Calculated properties

Crystal, Space group, System, Theory, Result
SrNiCuSi(11-20) surface, R3m, 6.1 Å thin film, r2SCAN meta-GGA, specific surface energy 1.24 J/m²
YPdAl, Pnma, "neutral aluminum self-interstitial, 24-site supercell", HSEsol, electronic DOS in a window of about ±0.4 eV centered on the Fermi energy 0.419 states/eV per atom
ScAuCuGa, F-43m, "(110) surface, 11.2 Å film", DFT (PBEsol), work function φ 4.14 eV
BaAlSnH, -, "(11-20) film, about 11 Å thick (on the ordered crystal's own axes)", HSE06 hybrid DFT, computed energy band gap 0.62 eV
Mg2RhAu(110) surface, P4/mmm, 11.4 Å thin film, r²SCAN+D3(BJ)-ATM, electronic DOS in a window of about ±0.2 eV centered on the Fermi energy 0.335 states/eV per atom
Ag2In2STe3, C2, -, DFT (PBEsol), cell volume per atom 30.4 Å3/atom
Cs2Mo3As3, P-6m2, -, DFT (PBEsol), electronic DOS in a window of about ±0.4 eV centered on the Fermi energy 0.561 states/eV per atom
In2Al6As3Sb5, R3m, "tellurium on the antimony site (site 5 of 5), 1 in every 15 substituted", r2SCAN meta-GGA, "a 4.316 angstrom; lattice constant c 84.40 angstrom; doped-site bond distance d_avg, averaged over the 4 nearest neighbours 2.753 angstrom; lattice volume change on a per-atom basis 0.332 %"